Simulation summary

Ni₂PtSn (P4/mmm) / r2SCAN meta-GGA / volume-normalized absorption cross section of a small nanosphere in water (400–700 nm): 16 μm²/μm³ / volume-normalized absorption cross section of a small nanosphere in water (700–1350 nm): 2.5 μm²/μm³
eta-W₄Fe₂C / r2SCAN meta-GGA / PDOS(E_F) of tungsten 5d orbitals per eV per atom of W: 0.53 / PDOS(E_F) of iron 3d orbitals per eV per atom of Fe: 0.68 / PDOS(E_F) of carbon 2p orbitals per eV per atom of C: 0.095